DFT results

1. L21 ZrPd₂In: WC density of states within about 0.2 eV of the Fermi energy 0.675 states/eV per atom, mean magnitude of the group velocity on the Fermi surface 4.122 10⁵ m/s
2. CuO (space group P42/mmc), -0.8% uniaxial strain along [100]: DFT-r2SCAN density of states within about 0.2 eV of the Fermi energy 0.557 states/eV per atom, mean magnitude of the group velocity on the Fermi surface 2.939 10⁵ m/s, E(ε) − E(0) 0.380 meV per atom, uniaxial stress (tension positive) -1.370 GPa
3. SrCo₂Al₃ (space group No. 191): DFT-HSE06 (remark: doubtful) density of states within about 0.2 eV of the Fermi energy 0.415 states/eV per atom
4. Ag4SnSb (space group P4/mmm): r²SCAN+SOC density of states within about 0.2 eV of the Fermi energy 0.338 states/eV per atom
5. Ti₄Mo (space group No. 87): r²SCAN+rVV10 density of states within about 0.2 eV of the Fermi energy 1.488 states/eV per atom
6. NbW₃Al₄ (space group No. 6): OFR2 density of states within about 0.2 eV of the Fermi energy 0.469 states/eV per atom
7. NbRu₃RhAl₃ (space group No. 38): DFT-PBEsol density of states within about 0.2 eV of the Fermi energy 0.313 states/eV per atom, Hill shear modulus 117.0 GPa, Young's modulus (Voigt–Reuss–Hill average) 300.3 GPa, νH 0.284, vL (polycrystal) 6.657 km/s, shear sound speed (polycrystalline) 3.656 km/s
8. CsCl-type VRu, -3% biaxial strain in the (111) plane: rSCAN density of states within about 0.2 eV of the Fermi energy 1.496 states/eV per atom, mean magnitude of the group velocity on the Fermi surface 3.269 10⁵ m/s, E(ε) − E(0) 32.24 meV per atom, ⟨σ∥⟩ (tension positive) -13.35 GPa
9. InGa₄P₂Sb₃ (space group No. 160), on the lattice of InGa4P2As3: DFT-PBEsol density of states within about 0.2 eV of the Fermi energy 0.028 states/eV per atom
10. V3B4 (space group Immm): MS-PBEl density of states within about 0.2 eV of the Fermi energy 0.391 states/eV per atom
11. TiCu5Sb (space group P4/mmm): DFT-PBEsol density of states within about 0.2 eV of the Fermi energy 0.710 states/eV per atom, elastic constant C11 112.0 GPa, elastic constant C12 141.1 GPa, elastic constant C13 100.6 GPa, elastic constant C33 170.8 GPa, elastic constant C44 48.62 GPa
12. LaGe₅ (space group No. 71), +2.25% biaxial strain in the (100) plane: DFT-r2SCAN density of states within about 0.2 eV of the Fermi energy 0.413 states/eV per atom, E(ε) − E(0) 9.658 meV per atom, ⟨σ∥⟩ (tension positive) 3.126 GPa
13. Y2ScCu3 (space group P4/mmm): r²SCAN+SOC density of states within about 0.2 eV of the Fermi energy 0.573 states/eV per atom
14. TiNb₄ (space group No. 166): r²SCAN+SOC density of states within about 0.2 eV of the Fermi energy 1.406 states/eV per atom
15. Al8Ga (space group I4/mmm): AM05 density of states within about 0.2 eV of the Fermi energy 0.409 states/eV per atom
16. MgPt₄PdSb (space group No. 123): MS-B86bl density of states within about 0.2 eV of the Fermi energy 0.381 states/eV per atom
17. LaAg₂Al₃ (space group No. 191), on the lattice of LaPd2Al3: DFT-PBEsol density of states within about 0.2 eV of the Fermi energy 0.276 states/eV per atom
18. BaMnGa2Ge (space group P4/mmm), +1.2% biaxial strain in the (100) plane: AM05 density of states within about 0.2 eV of the Fermi energy 0.426 states/eV per atom, E(ε) − E(0) 3.979 meV per atom, ⟨σ∥⟩ (tension positive) 2.557 GPa
19. AgCu (space group R-3m): optPBE-vdW density of states within about 0.2 eV of the Fermi energy 0.294 states/eV per atom, mean magnitude of the group velocity on the Fermi surface 12.23 10⁵ m/s, polarization-averaged intraband plasma energy 8.769 eV, Drude plasma frequency for light polarized in the basal plane 8.812 eV, Drude plasma energy ħω_p along the c axis 8.682 eV, product of resistivity and electron mean free path, averaged over directions 7.971 10⁻¹⁶ Ω m²
20. La₂YGa (space group No. 123), on the lattice of La2YSn: WC (remark: doubtful) density of states within about 0.2 eV of the Fermi energy 1.167 states/eV per atom
21. Sr₂PtRh₃ (space group No. 166): DFT-HSE06 density of states within about 0.2 eV of the Fermi energy 0.524 states/eV per atom, Hill shear modulus 55.07 GPa, Young's modulus (Voigt–Reuss–Hill average) 143.5 GPa, elastic constant C11 196.0 GPa, elastic constant C12 84.24 GPa, elastic constant C13 83.25 GPa
22. 2H-TaSe₂, +2.25% shear strain between [1-100] and [0001]: rev-vdW-DF2 density of states within about 0.2 eV of the Fermi energy 0.832 states/eV per atom, E(ε) − E(0) 0.265 meV per atom, shear stress 0.169 GPa
23. MgSnHg₂S₄ (space group No. 8): DFT (LDA) density of states within about 0.2 eV of the Fermi energy 0.062 states/eV per atom
24. InPbTe (space group No. 166), on the lattice of InGeTe: LAK density of states within about 0.2 eV of the Fermi energy 0.162 states/eV per atom